| Formula | Case | Method | Remark | Harmonic vibrational frequency [1/cm] |
|---|---|---|---|---|
| alpha-cristobalite SiO2 (101) surface carrying 4.9 × 10¹⁴ single silanols/cm² | band of the O-H stretch of hydrogen-bonded OH bonded to Si and Zr (one mode per cell) at the reacting site after the step O-SiMe3* + ZrCl4 → O-ZrCl3* + SiMe3Cl (earlier: SiMe3(NMe2) binds at O-H and loses NMe2 as HNMe2), supercell cross-section 1.6 nm² | rev-vdW-DF2 | such values missed their lab check in r2SCAN+rVV10; the product may have lower forms | 3421 |